Calculated properties

reaction chd* → cyclo[CH2CHCHCHCHCH]* + H* on Ru(0001) precovered with 2.5 acac per nm², 1.59 nm² cell, acac: acetylacetonate, chd: 1,3-cyclohexadiene by harmonic transition-state theory on r2SCAN+rVV10//rev-vdW-DF2 (remark: the same calculation in rev-vdW-DF2 missed its lab check on clean surfaces' barriers; any barrier to entering the layer is left out; may be too fast, as any rise to the separated fragments isn't counted) => common logarithm of the reaction probability per surface collision from the gas phase at 300 °C, layer blocking not included 0.0
chd* → cyclo[CH₂CHCHCHCHCH]* + H* over molybdenum (110) precovered with 2.7 CH₂CHCH₂ adsorbates per nm², 1.12 nm² cell, chd: 1,3-cyclohexadiene by harmonic transition-state theory on optB88-vdW//rev-vdW-DF2 (remark: the same calculation in rev-vdW-DF2 missed its lab check on clean surfaces' barriers; the layer rearranges into a higher form than its reference, and a lower one may exist; any barrier to entering the layer is left out; may be too fast, as any rise to the separated fragments isn't counted) => common logarithm of the reaction probability per surface collision from the gas phase at 300 °C, layer blocking not included 0.0
cleavage of adsorbed Al(CH₃)₂Cl to adsorbed Al(CH₃)₂ plus adsorbed Cl on Al/Ni-terminated NiAl(110) precovered to 2.4 dmap per nm², 1.64 nm² cell, dmap: 1-dimethylamino-2-propoxide by harmonic transition-state theory on RPBE//rev-vdW-DF2 (remark: the layer has a lower arrangement that the search missed; any barrier to entering the layer is left out; may be too fast, as any rise to the separated fragments isn't counted) => common logarithm of the reaction probability per surface collision from the gas phase at 300 °C, layer blocking not included -8.8
reaction Ti(N(CH3)2)3(Cp)* → Ti(CH3NCH2)(N(CH3)2)2(Cp)* + H* on Si-terminated C54-TiSi2(111) precovered with 8.8 Cl per nm², lateral cell area: 1.82 nm² by harmonic transition-state theory on RPBE//rev-vdW-DF2 (remark: the surface itself rearranges; counts from the reactant's rearranged layer; may include a further rebuilding of the surface; any barrier to entering the layer is left out; only an estimate, as no saddle converged; may be too fast, as any rise to the separated fragments isn't counted) => common logarithm of the reaction probability per surface collision from the gas phase at 300 °C, layer blocking not included -18.6
the reaction CO* → C* + O* on Si-terminated TaSi2(10-12) precovered with 15.7 Si per nm², 1.53 nm² cell by harmonic transition-state theory on r2SCAN+rVV10//rev-vdW-DF2 (remark: the same calculation in rev-vdW-DF2 missed its lab check on clean surfaces' barriers; the layer has a lower arrangement that the search missed; the saddle has no imaginary mode on a rigid slab; the surface itself rearranges; the layer is metastable) => log10 of the reactive uptake coefficient per gas-surface collision at T = 300 °C -0.7
(CH₃)₃CNH₂* → CH₃C(CH₂)(CH₃)NH₂* + H* on Rh(111) with 1.3 hfac ligands per nm² preadsorbed, 1.57 nm² cell, hfac: hexafluoroacetylacetonate by harmonic transition-state theory on rev-vdW-DF2 (remark: this method missed its lab check on clean surfaces' barriers; any barrier to entering the layer is left out; may be too fast, as any rise to the separated fragments isn't counted) => common logarithm of the reaction probability per surface collision from the gas phase at 300 °C, layer blocking not included 0.0
Ru(CO)₄* → Ru(CO)₃* + CO* on RuAl(100) with Al termination and a CO precoverage of 7.4 per nm², lateral cell area: 1.07 nm² by harmonic transition-state theory on rev-vdW-DF2 (remark: this method missed its lab check on clean surfaces' barriers; may be too fast, as any rise to the separated fragments isn't counted) => common logarithm of the reaction probability per surface collision from the gas phase at 300 °C, layer blocking not included 0.0
the reaction AlI3* → AlI2* + I* on Al-terminated Al3Ti(110) precovered with 10.0 Cl per nm², 1.4 nm² cell by harmonic transition-state theory on rev-vdW-DF2 (remark: this method missed its lab check on clean surfaces' barriers; the layer has a lower arrangement that the search missed; the surface itself rearranges; may include a further rebuilding of the surface; may be too fast, as any rise to the separated fragments isn't counted) => common logarithm of the reaction probability per surface collision from the gas phase at 300 °C, layer blocking not included -9.5
reaction IrCp(CO)2* → IrCp(CO)* + CO* on Ir(111) precovered with 5.6 NH per nm², lateral cell area: 1.61 nm² by harmonic transition-state theory on optB88-vdW//rev-vdW-DF2 (remark: the same calculation in rev-vdW-DF2 missed its lab check on clean surfaces' barriers; the layer has a lower arrangement that the search missed; counts from the reactant's rearranged layer; the top may be too high, as its layer is in a higher form than the reactant's; the search may have missed a lower arrangement of the layer; may be too fast, as any rise to the separated fragments isn't counted) => common logarithm of the reaction probability per surface collision from the gas phase at 300 °C, layer blocking not included 0.0
the reaction Sc(acac)3* → Sc(CH3C(O)CHC(CH2)O)(acac)2* + H* on Al/Sc-terminated Al3Sc(111) precovered with 4.9 CH3 per nm², 2.03 nm² cell, acac: acetylacetonate by harmonic transition-state theory on RPBE//rev-vdW-DF2 (remark: any barrier to entering the layer is left out; may be too fast, as any rise to the separated fragments isn't counted) => common logarithm of the reaction probability per surface collision from the gas phase at 300 °C, layer blocking not included -43.7
reaction Al(CH₃)₃* → Al(CH₃)₂* + CH₃* on Al/Ir-terminated IrAl(110) precovered with 7.8 Cl per nm², lateral cell area: 1.02 nm² by harmonic transition-state theory on r2SCAN+rVV10//rev-vdW-DF2 (remark: the same calculation in rev-vdW-DF2 missed its lab check on clean surfaces' barriers; the layer rearranges into a higher form than its reference, and a lower one may exist; any barrier to entering the layer is left out; only an estimate, as no saddle converged) => common logarithm of the reaction probability per surface collision from the gas phase at 300 °C, layer blocking not included -0.5
Si₂H₆* dissociation into SiH₃SiH₂* and H* on the Si-terminated (112) surface of tetragonal MoSi₂ with 8.1 preadsorbed Cl atoms per nm², lateral cell area: 1.24 nm² by harmonic transition-state theory on RPBE//rev-vdW-DF2 (remark: the layer has a lower arrangement that the search missed; the saddle has no imaginary mode on a rigid slab; the surface itself rearranges; the layer rearranges into a higher form than its reference, and a lower one may exist; may include a further rebuilding of the surface) => common logarithm of the reaction probability per surface collision from the gas phase at 300 °C, layer blocking not included -19.2
the reaction SiHCl3* → SiCl3* + H* on Si-terminated tetragonal WSi2(112) precovered with 14.5 F per nm², 1.24 nm² cell by harmonic transition-state theory on rev-vdW-DF2 (remark: this method missed its lab check on clean surfaces' barriers; the layer has a lower arrangement that the search missed; the surface itself rearranges; counts from the reactant's rearranged layer; may include a further rebuilding of the surface; the barrier may be too low, as DFT didn't follow the whole path; may be too fast, as any rise to the separated fragments isn't counted) => common logarithm of the reaction probability per surface collision from the gas phase at 300 °C, layer blocking not included -14.8
SiHCl₃* → SiHCl₂* + Cl* on F-precovered, Si-terminated NbSi₂(101̄2) (16.3 F/nm²), lateral cell area: 1.53 nm² by harmonic transition-state theory on r2SCAN+rVV10//rev-vdW-DF2 (remark: the same calculation in rev-vdW-DF2 missed its lab check on clean surfaces' barriers; the layer has a lower arrangement that the search missed; the barrier may be too high, as the path starts above the reactants' lowest state; the surface itself rearranges; the layer rearranges into a higher form than its reference, and a lower one may exist; may include a further rebuilding of the surface) => common logarithm of the reaction probability per surface collision from the gas phase at 300 °C, layer blocking not included -41.0
SiH₃CH₃* scission to SiH₂CH₃* + H* on Si-terminated IrSi (011) (axis convention b < a < c) precovered by 5.1 F nm⁻², lateral cell area: 1.57 nm² by harmonic transition-state theory on RPBE//rev-vdW-DF2 (remark: any barrier to entering the layer is left out) => common logarithm of the reaction probability per surface collision from the gas phase at 300 °C, layer blocking not included -6.2
reaction Si2H6* → 2 SiH3* on Co/Si-terminated CoSi(100) precovered with 0.6 iPr-dad per nm², 1.56 nm² cell, iPr-dad: 1,4-diisopropyl-1,4-diazabutadiene by harmonic transition-state theory on r2SCAN+rVV10//rev-vdW-DF2 (remark: the same calculation in rev-vdW-DF2 missed its lab check on clean surfaces' barriers; the slab's lower magnetic state isn't used) => common logarithm of the reaction probability per surface collision from the gas phase at 300 °C, layer blocking not included 0.0
Cl elimination from adsorbed SiCl₄ to adsorbed SiCl₃ on Si-terminated Mo₃Si(110) already carrying 7.4 Cl/nm², lateral cell area: 1.35 nm² by harmonic transition-state theory on RPBE//rev-vdW-DF2 (remark: the layer rearranges into a higher form than its reference, and a lower one may exist; may be too fast, as any rise to the separated fragments isn't counted) => common logarithm of the reaction probability per surface collision from the gas phase at 300 °C, layer blocking not included -31.2